First-principles data

Q: What does HISS+SOC give for ZnCd3As4O14 [C2] (remark: doubtful: the cell and its end members may not have kept one structure)?
A: The energy of mixing from Zn2As2O7 and Cd2As2O7 in the C2/c structure is 6.110 meV/atom.

Q: What does WC give for triclinic ordered Zn1.5Cd0.5As2O7 [#1] (remark: doubtful: it includes the strain energy of another functional's geometry)?
A: The energy of mixing from Zn2As2O7 and Cd2As2O7 in the C2/c structure is -7.778 meV/atom.

Q: What does DFT-r2SCAN give for monoclinic ZnCdAs2O7 [#9] (remark: doubtful: the cell and its end members may not have kept one structure)?
A: The energy of mixing from Zn2As2O7 and Cd2As2O7 in the C2/c structure is 9.701 meV/atom.